Computed values

| Compound | Case | Functional | Remark | ¹⁷O QCC (C_Q) [MHz] |
|---|---|---|---|---|
| a-In-Zn-O (cation ratio In:Zn = 1:2) | O atom (bonded to 3 In and 1 Zn; to 2 In and 2 Zn without the defect; 1.91 Å from the defect) at an O vacancy holding one H (charge +1; as H on metal; the missing O was bonded to 1 In and 3 Zn; nearest metals Zn at 1.7 Å, In at 1.9 Å, Zn at 2.2 Å, Zn at 2.7 Å and In at 3.3 Å) | HSE06 on r2SCAN geometries | such values missed their lab check; a learned potential made the glass | 2.85 |